{"formula": "Rb6Br2Cl3F", "sg": "C2/m", "xc": "r²SCAN+rVV10", "mean Bader charge (Rb) [e]": 0.85, "mean Bader charge (Br) [e]": -0.82, "mean Bader charge (Cl) [e]": -0.85, "mean Bader charge (F) [e]": -0.90}
{"formula": "Zr2CBi2", "sg": "R-3m", "xc": "r²SCAN+rVV10", "mean Bader charge (Zr) [e]": 1.62, "mean Bader charge (C) [e]": -2.22, "mean Bader charge (Bi) [e]": -0.51}
{"formula": "TaNb14Al", "sg": "P4/mmm", "xc": "r²SCAN", "mean Bader charge (Ta) [e]": -0.14, "mean Bader charge (Nb) [e]": 0.03, "mean Bader charge (Al) [e]": -0.34}
{"formula": "GdCu2Ge2", "sg": "I4/mmm", "xc": "r²SCAN", "mean Bader charge (Gd) [e]": 1.58, "mean Bader charge (Cu) [e]": -0.16, "mean Bader charge (Ge) [e]": -0.63}